AgF$_2$H (space group P6$_3$/mmc); DFT (r2SCAN); softest optical mode frequency at q = 0 (negative if unstable): 17.51 cm^-1; mean high-frequency relative permittivity: 2.299; polarization-averaged long-wavelength refractive index: 1.516; birefringence (n$_e$ − n$_o$): 0.031
CsZnInCl$_6$ (space group P312); DFT (LDA) (remark: doubtful); hole eff. mass (directional harmonic avg.): 2.975 m_0
CaCd$_2$ZnO$_4$ (space group Imma); hybrid DFT (HSE06); theoretical E$_g$^dir: 2.011 eV
Ta$_3$Ru (space group Pm-3n); PET-OMAD-S (machine-learned potential); G$_H$: 102.1 GPa; Young's modulus (Voigt–Reuss–Hill average): 265.6 GPa; stiffness matrix element C11: 409.7 GPa; stiffness matrix element C12: 127.3 GPa; stiffness matrix element C44: 82.06 GPa; Voigt-Reuss-Hill Poisson ratio ν$_{VRH}$: 0.300
TlAsTe$_2$ (space group R3m); GW (G0W0 from r²SCAN); theoretical band-gap energy: 0.32 eV [lab value: TlAsTe2 (amorphous): optical gap = 0.62 eV (300 K)]
In7Al (space group P-6m2); DFT (PBEsol); E$_{form}$: 0.06 eV/atom
Co$_2$Pt$_2$CuAl (space group P4mm); DFT (PBEsol); volume per atom: 12.6 Å^3/atom
Ba$_2$AuSb (space group Fm-3m); GAM (remark: without LO-TO splitting); highest phonon wavenumber at q = 0 (without LO–TO splitting): 85 cm^-1
Mg$_3$Hf$_3$NiPd$_5$ (space group Cmm2); PET-MAD-S 1.6 (machine-learned potential) (remark: without LO-TO splitting); highest phonon wavenumber at q = 0 (without LO–TO splitting): 263 cm^-1
Mg$_2$Sc$_3$Ag (space group P4/mmm); DFT (PBEsol); volume per atom: 21.4 Å^3/atom
PbMg$_3$Zn$_2$Se$_6$ (space group Cm); HLE16; electron effective mass: 1.77 m_0
Hf3TiPd2 (space group P4mm); hybrid DFT (HSE06); theoretical band-gap energy: 0.00 eV
Hg$_6$S$_5$Se (space group C222); hybrid DFT (HSE06); theoretical band-gap energy: 0.27 eV
Ba$_2$TlTaO$_6$ (space group Fm-3m); DFT (PBEsol); ε(0): 56.9
WMnFeAl (space group F-43m), biaxially strained by -1% in the (001) plane; PBEsol+DMFT; largest persistent d-electron local moment in the paramagnet: 0.084 μB; maximum equal-time d-shell moment: 1.766 μB; quasiparticle mass renormalization: 1.233
SrPt$_2$Zn$_3$ (space group P6/mmm), strained +2.25% in shear between [11-20] and [1-100]; hybrid DFT (HSE06); density of electronic states g(E) within roughly 0.2 eV on either side of the Fermi level: 0.322 states/eV per atom; strain energy: 1.128 meV/atom; shear stress: 0.842 GPa
Mg$_4$Au$_2$In (space group R-3m); PET-MAD-S 1.6 (machine-learned potential); E$_{form}$: -0.42 eV/atom
Sc3N2 (space group R-3m); vdW-DF3-opt2; theoretical band-gap energy: 0.00 eV
CaAg2SiSTe3 (space group Cm); hybrid DFT (HSE06); E$_{form}$: -0.63 eV/atom
Li$_2$MgSnS$_4$ (space group P2/m), in the unit cell of Li$_2$MgSnSe$_4$; HISS; theoretical band-gap energy: 2.12 eV
NiAs-type MgSe (space group P6$_3$/mmc); RPA@r²SCAN; E$_{form}$: -1.51 eV/atom [lab value: MgSe (NaCl type (B1), Fm-3m): formation enthalpy = -1.41 eV/atom (298 K)]
B$_2$NP (space group P-4m2), biaxially strained by +3% in the (110) plane; DFT (PBEsol); softest optical mode frequency at q = 0 (negative if unstable): 246.9 cm^-1
AlGa$_3$S$_4$Te$_2$ (space group Cm); DFT (r2SCAN); E$_{form}$: -0.80 eV/atom
ordered Al$_{0.25}$In$_{0.25}$Ga$_{0.5}$As$_{0.75}$Sb$_{0.25}$ (space group Amm2); DFT (PBEsol); longitudinal sound speed in the polycrystalline material: 4.487 km s⁻¹; transverse elastic wave velocity in the polycrystal: 2.514 km s⁻¹; Debye temperature from elastic constants: 282.9 K